Compound & Symmetry & Functional & Remark & Maximum zone-center phonon frequency (no LO-TO splitting) [cm⁻¹] \\
\hline
In2TeMoO8 & Cmmm & r²SCAN & without LO-TO splitting & 778 \\